Calculations on BaMnAs (barium manganese arsenide) (P4/nmm, #129) with SevenNet-0 (machine-learned potential) (remark: doubtful: it relaxed to a cell whose proportions differ from the given one's by over 8%) yield a wavenumber of the lowest-lying optical phonon at the Brillouin zone centre (negative if imaginary) of 38.92 cm-1.